Simulation summary

Compound & Symmetry & System & Method & Result \\
\hline
AlVN2H & P-6m2, #187 & biaxially strained by +2% in the (0001) plane & PBEsol & density of states within about 0.2 eV of the Fermi energy 0.247 states/eV per atom; degree of spin polarisation around EF -41.25 %; maximum local spin moment 0.733 μ_B; E(ε) − E(0) 9.469 meV atom⁻¹; direction-averaged in-plane stress σip (positive for tension) 8.528 GPa \\
TaWC2 & P-3m1, #164 & - & PBEsol & E_f -0.13 eV/atom \\
TaTi3Si4 & Pmmm, #47 & [001] axis strained uniaxially by +2% & PW91 & density of states within about 0.2 eV of the Fermi energy 0.545 states/eV per atom \\
NaAgClI & P4/mmm & - & PET-MAD-S 1.6 (machine-learned potential) & C44 8.24 GPa; Poisson's ratio νH in the Hill approximation 0.321; polycrystalline longitudinal elastic wave velocity vl 3.206 km s⁻¹; speed of sound (shear waves, polycrystal) 1.646 km s⁻¹; θD from the mean sound velocity 183.8 K \\
Ge5Si3 & Cm & +3% biaxial strain in the (001) plane & GFN1-xTB (tight binding) & V/N 24.2 Å^3/atom \\
Na2ZnTe2 & P2_1/c, #14 & - & LDA & E_f -0.68 eV/atom \\
NiAl & R-3m, #166 & biaxially strained by -0.8% in the (0001) plane & PET-OMat-S (machine-learned potential) & E(ε) − E(0) 1.231 meV atom⁻¹; direction-averaged in-plane stress σip (positive for tension) -1.994 GPa \\
Zr10SiAsSb6 & P-31m, #162 & [0001] axis strained uniaxially by +1% & LDA & V/N 20.3 Å^3/atom \\
GeSi7 & Pmm2, #25 & - & PBEsol & longest Ge–neighbour distance in the first coordination sphere 2.396 angstrom \\
Sn2S3Se & Cm, #8 & biaxially strained by +0.75% in the (100) plane & HSE06@PBE & calculated band-gap energy 1.65 eV \\
Th3Si2 & P4/mbm & +2% biaxial strain in the (100) plane & r²SCAN & minimum optical phonon frequency ω_min at the Γ point (imaginary modes negative) 64.04 cm^-1 \\
Li3SbNi2O6 & C2/c, #15 & - & MACE-MPA-0 (machine-learned potential) & Voigt–Reuss–Hill shear modulus 56.61 GPa; E_Hill 143.7 GPa; Γ-point frequency of the computational cell's topmost phonon branch 638.7 cm^-1; energy difference ΔE with respect to the C2/m arrangement having 67% dissimilar-atom pairs 77.58 meV atom⁻¹; Poisson's ratio νH in the Hill approximation 0.269; polycrystalline longitudinal elastic wave velocity vl 6.022 km s⁻¹ \\
TlBiSe2 & R-3m, #166 & - & PBEsol & minimum optical phonon frequency ω_min at the Γ point (imaginary modes negative) 46.25 cm^-1 \\
Pt4SSe4Te3 & Cm & +1.2% biaxial strain in the (001) plane & r2SCAN+D3(BJ) & V/N 22.6 Å^3/atom \\
CuInSe2 & P-4m2 & at 0.5 GPa & PBEsol & volume change -0.753 % \\
Sc2TaBiN4 & P-6m2, #187 & [1-100] axis strained uniaxially by -1.5% & PBE & density of states within about 0.2 eV of the Fermi energy 0.280 states/eV per atom; E(ε) − E(0) 2.813 meV atom⁻¹; axial stress under uniaxial loading (tensile positive) -4.861 GPa \\